- GeSnTe2, nanosheet, +1% biaxial strain in its plane: revPBE hole effective mass (harmonic mean over directions) 0.106 m_e
- AlGa2N4Y [I-4, No. 82], +1.6% uniaxial strain along [001]: r²SCAN hole effective mass (harmonic mean over directions) 1.808 m_e, energy difference ΔE with respect to the unstrained lattice 0.848 meV atom⁻¹, uniaxial stress σ (positive in tension) 1.429 GPa
- BaCaO6Ti2 [P4/mmm, No. 123], on the lattice of BaCaHf2O6: r²SCAN (remark: doubtful) hole effective mass (harmonic mean over directions) 1.346 m_e
- As2H4O8Sr [P-1, No. 2]: GGA-PBEsol (remark: doubtful) hole effective mass (harmonic mean over directions) 8.146 m_e
- Mg2O3Zn [P-6m2, No. 187], -0.5% biaxial strain in the (0001) plane: DFT-LDA hole effective mass (harmonic mean over directions) 1.620 m_e
- LiLaTi2O6 [I-42m]: GGA-PBE (remark: doubtful) hole effective mass (harmonic mean over directions) 2.274 m_e
- Al8As10GaIn [Cm, No. 8], +2% biaxial strain in the (100) plane, other dimensions held: GGA-PBE hole effective mass (harmonic mean over directions) 0.161 m_e, energy difference ΔE with respect to the unstrained lattice 9.086 meV atom⁻¹, average of the two in-plane principal stresses (tension taken as positive) 2.909 GPa
- Mg2Zn2S3Se [Amm2], +1% biaxial strain in the (100) plane: GGA-PBE hole effective mass (harmonic mean over directions) 0.507 m_e, energy difference ΔE with respect to the unstrained lattice 1.380 meV atom⁻¹, average of the two in-plane principal stresses (tension taken as positive) 1.099 GPa
- HfZrO4 [P21/m], +0.5% uniaxial strain along [100]: GGA-PBEsol (remark: doubtful) hole effective mass (harmonic mean over directions) 1.196 m_e
- AlGa2O6Sc [R3, No. 146]: GGA-PBE hole effective mass (harmonic mean over directions) 2.063 m_e
- CsF6TiTl [P3m1, No. 156]: revTPSS (remark: doubtful) hole effective mass (harmonic mean over directions) 2.748 m_e
- AgBiCs2F6 [Fm-3m, No. 225]: AM05 hole effective mass (harmonic mean over directions) 0.826 m_e